Simulation summary

Ba3GeS3O2 [Cmm2]; r2SCAN+D3(BJ); electron effective mass: 0.77 m0